Computed values

When a C atom (in C3H7O; bonded to 3 H and C; one of 2 alike) of reacted acetone (turned into C3H7O (with H from the slab, on Si)) on fully H-covered Si(111) (one terminal H per top Si) (surface coverage 0.87 nm⁻²) is calculated with r2SCAN ΔSCF on r2SCAN+rVV10 geometries (remark: other products may be lower), the C 1s binding energy (referenced to the vacuum level of the adsorbate-free surface, calibrated to one measured line) is 289.47 eV. When a C atom (in a molecule with no bond to the surface; bonded to 2 F and C; one of 2 alike) of intact adsorbed hexafluorobutadiene on OH-terminated amorphous Al2O3 (7.2 OH nm⁻²) (surface coverage 0.90 nm⁻²) is calculated with PBEsol ΔSCF on r2SCAN+rVV10 geometries (remark: its lab check passed, but had no case like this; one small patch, and a learned potential made the glass; the surface is metastable, as it has a lower form), the C 1s binding energy (referenced to the vacuum level of the adsorbate-free surface, calibrated to one measured line) is 294.95 eV. When a C atom (in C2H4O; bonded to 3 H and C) of reacted MeCHO (turned into C3H7O (with CH3 from the slab, on Si)) on a-SiO2 capped with 2.1 trimethylsiloxy and 2.1 OH groups per nm² (surface coverage 0.69 nm⁻²) is calculated with r2SCAN ΔSCF on r2SCAN+rVV10 geometries (remark: its lab check passed, but had no case like this; one small patch, and a learned potential made the glass; the surface is metastable, as it has a lower form; other products may be lower), the C 1s binding energy (referenced to the vacuum level of the adsorbate-free surface, calibrated to one measured line) is 289.77 eV. When a C atom (in CH3; bonded to 3 H, and to 3 Ta of the surface) of the adsorbed product of the step GaMe3 → GaMe2* + Me* on pristine tantalum (110) substrate (surface coverage 0.81 nm⁻²) is calculated with r2SCAN ΔSCF on r2SCAN+rVV10 geometries (remark: its lab check passed, but had no case like this; the product may have lower forms), the C 1s BE (vs. E_F, one-point calibration to experiment) is 284.22 eV. We ran HSE06 ΔSCF on r2SCAN+rVV10 geometries on a C atom (in C12H30N4W; bonded to N and 3 C; C-N 1.44 Å, C-C 1.53 to 1.54 Å) of reacted W(NtBu)2(NMe2)2 (turned into C12H31N4OW (with OH from the slab, on Hf and O)) on hydroxylated monoclinic HfO2(-111), with 2.3 terminal OH and 2.3 bridging OH per nm² (coverage 0.57 per nm²) (remark: its lab check passed, but had no case like this; other products may be lower) and found that its C 1s binding energy (referenced to the vacuum level of the adsorbate-free surface, calibrated to one measured line) is 291.43 eV. We ran PBEsol ΔSCF on r2SCAN+rVV10 geometries on a C atom (bonded to 3 H and C; one of 2 alike) of intact adsorbed AlMe2(OiPr) on clean cubic TaN(100) in a distorted geometry (surface coverage 0.65 nm⁻²) (remark: its lab check passed, but had no case like this; the thin slab distorts; the surface is metastable, as it has a lower form; the slab is probably too thin, so it may be 0.4 eV off; the hole is probably overscreened in this small cell) and found that its C 1s BE (vs. E_F, one-point calibration to experiment) is 285.74 eV. We ran r2SCAN ΔSCF on r2SCAN+rVV10 geometries on a C atom (in a molecule with no bond to the surface; bonded to 2 H and 2 C) of intact adsorbed Si(nPr)(OMe)3 on Si3N4(0001) (β phase, NH2: 6.0 nm⁻², NH: 6.0 nm⁻²) (surface coverage 0.67 nm⁻²) (remark: its lab check passed, but had no case like this) and found that its C 1s binding energy (referenced to the vacuum level of the adsorbate-free surface, calibrated to one measured line) is 289.77 eV. When a C atom (in C9H21O3Ti; bonded to H, O and 2 C; C-O 1.43 Å, C-C 1.52 Å) of the adsorbed product of the step O-H* + Ti(OiPr)4 → O-Ti(OiPr)3* + iPrOH on ZnO(0001) (wurtzite, hydroxylated, 5.6 bridging OH/nm²) (surface coverage 0.92 nm⁻²) is calculated with PBEsol ΔSCF on r2SCAN+rVV10 geometries (remark: its lab check passed, but had no case like this; the slab has an unscreened polarization field; the slab's own field lowers the top's lines by roughly 0.2 eV against the substrate's; the product may have lower forms), the C 1s binding energy (referenced to the vacuum level of the adsorbate-free surface, calibrated to one measured line) is 289.39 eV. We ran HSE06 ΔSCF on r2SCAN+rVV10 geometries on a C atom (bonded to 3 H and C) of intact adsorbed EtSH on AlN(0001), with three F for every four top Al atoms (coverage 1.00 per nm²) (remark: its lab check passed, but had no case like this; the slab has an unscreened polarization field; the slab's own field lowers the top's lines by roughly 0.55 eV against the substrate's; a bond of the surface opens) and found that its C 1s binding energy (referenced to the vacuum level of the adsorbate-free surface, calibrated to one measured line) is 291.50 eV. We ran r2SCAN ΔSCF on r2SCAN+rVV10 geometries on a C atom (bonded to N and 3 C; one of 2 alike) of intact adsorbed SiH2(NHtBu)2 on Ru(0001), with a quarter layer of O in hcp hollows (2×2) (coverage 0.57 per nm²) (remark: its lab check passed, but had no case like this; at best metastable, as a reacted form is lower) and found that its C 1s BE (vs. E_F, one-point calibration to experiment) is 285.76 eV.